| Formula | Space group | Functional | Electronic DOS at the Fermi energy [per eV per atom] |
|---|---|---|---|
| monoclinic Ga5Ag6Mg | C2/m, monoclinic | DFT (r2SCAN) | 0.33 |
| rhombohedral SnCe3Cs3Se8 | R-3m, rhombohedral | r²SCAN+rVV10 | 0.91 |
| Sr2Ag | C2/m | DFT (r2SCAN) | 0.77 |
| SrCaCu2Sb2 | P-3m1 | DFT (r2SCAN) | 0.018 |
| cubic Zn6CuRhSr2 | Fm-3m, cubic | DFT (r2SCAN) | 0.30 |
| VNi6Pt | P-6m2 | DFT (r2SCAN) | 1.07 |
| tetragonal CoUSiC | P4/nmm, tetragonal | DFT (r2SCAN) | 0.12 |
| orthorhombic IrMnCr2N | Pmm2, orthorhombic | DFT (r2SCAN) | 0.77 |
| monoclinic Al8Mo2W | C2/m, monoclinic | DFT (r2SCAN) | 0.048 |
| Ti3CoC | Cmcm | DFT (r2SCAN) | 0.62 |
| tetragonal Ni2CaAs2 | P4/nmm, tetragonal | DFT (r2SCAN) | 0.57 |
| tetragonal Ga6RhCa | P4/mmm, tetragonal | DFT (r2SCAN) | 0.29 |
| tetragonal Bi2Sc2BaS | P4/mmm, tetragonal | r²SCAN+rVV10 | 0.39 |
| Ba2RhPtIn6 | Immm | DFT (r2SCAN) | 0.34 |
| orthorhombic InCo3La3 | Cmcm, orthorhombic | DFT (r2SCAN) | 0.73 |
| tetragonal Sn2InZn2 | P4/mbm, tetragonal | DFT (r2SCAN) | 0.36 |
| SrCaLa2Te4 | P2/m | r²SCAN+rVV10 | 0.47 |
| cubic GaZnAu | F-43m, cubic | DFT (r2SCAN) | 0.32 |
| CmZr2F12 | C2/m | DFT (r2SCAN) | 0.35 |
| rhombohedral NiNaRb2Br6 | R-3m, rhombohedral | r²SCAN+U+rVV10 | 0.53 |
| tetragonal RuLaGe2Si | I4mm, tetragonal | DFT (r2SCAN) | 0.37 |
| hexagonal Sn3RhRu2Mg3 | P-62m, hexagonal | DFT (r2SCAN) | 0.48 |
| TiTaNbRh | F-43m | DFT (r2SCAN) | 0.95 |
| rhombohedral Pd13Cu3S7 | R3m, rhombohedral | DFT (r2SCAN) | 0.21 |